First-principles data

| crystal | symmetry | system | method | result |
|---|---|---|---|---|
| benitoite-type BaTiSi3O9 | - | +1% biaxial strain in the (10-10) plane, other dimensions held | r²SCAN | mean distance to the nearest neighbour 1.730 Å; shortest distance from Ba to its first shell of neighbours 2.797 Å; longest distance from Ba to its first shell of neighbours 2.813 Å |
| Na3Ba3BiP2 | P-6 | +3.6% shear strain between [0001] and [11-20] | GGA-PBEsol | mean distance to the nearest neighbour 3.132 Å; shortest distance from P to its first shell of neighbours 2.996 Å; longest distance from P to its first shell of neighbours 3.430 Å |
| GaAl11 | Amm2 | +3.38% shear strain between [010] and [001] | GGA-PBEsol | mean distance to the nearest neighbour 2.783 Å; shortest distance from Al to its first shell of neighbours 2.778 Å; longest distance from Al to its first shell of neighbours 2.899 Å |
| KNaPt4Se3S3 | Cm | +1.6% biaxial strain in the (001) plane, other dimensions held | GGA-PBE | mean distance to the nearest neighbour 2.526 Å; shortest distance from Na to its first shell of neighbours 3.046 Å; longest distance from Na to its first shell of neighbours 3.125 Å |
| SnC | P63/mmc | on the lattice of TiC | GGA-PBEsol | mean distance to the nearest neighbour 2.068 Å; mean distance from the Sn site to its 5 nearest neighbours 2.091 Å |
| Ba3ZrTi2O9 | P4/mmm | +1.5% shear strain between [110] and [001] | r²SCAN | mean distance to the nearest neighbour 2.167 Å; shortest distance from Zr to its first shell of neighbours 2.042 Å; longest distance from Zr to its first shell of neighbours 2.152 Å |
| TiSeS | - | two-dimensional (2D) nanosheet | GGA-PBE | mean distance to the nearest neighbour 2.466 Å; height between the outermost atoms 3.165 Å; lattice constant a 6.008 Å; lattice constant b 10.41 Å; mean distance from the Ti site to its 6 nearest neighbours 2.497 Å |
| TiSnSe4 | - | two-dimensional (2D) nanosheet | GGA-PBE | mean distance to the nearest neighbour 2.615 Å; height between the outermost atoms 3.156 Å; lattice constant a 3.643 Å; lattice constant b 6.631 Å; mean distance from the Ti site to its 6 nearest neighbours 2.594 Å |
| TiSi2TaC4 | P3m1 | +1.6% biaxial strain in the (11-20) plane, other dimensions held | GGA-PBE | mean distance to the nearest neighbour 1.974 Å; shortest distance from Ti to its first shell of neighbours 2.018 Å; longest distance from Ti to its first shell of neighbours 2.163 Å |
| Li2Ag4PtNi | R-3m | on the lattice of Li2Mg4PtNi | GGA-PBE | mean distance to the nearest neighbour 2.704 Å; mean distance from the Ag site to its 8 nearest neighbours 2.770 Å |
| kyawthuite (BiSbO4) | C2/c | +2.4% shear strain between [010] and [001] | GGA-PBEsol | mean distance to the nearest neighbour 2.022 Å; shortest distance from O to its first shell of neighbours 1.965 Å; longest distance from O to its first shell of neighbours 2.317 Å |
| NaAgSc2Te2Se2 | P4/mmm | +1.8% shear strain between [110] and [001] | r²SCAN | mean distance to the nearest neighbour 2.859 Å; shortest distance from Sc to its first shell of neighbours 2.859 Å; longest distance from Sc to its first shell of neighbours 2.938 Å |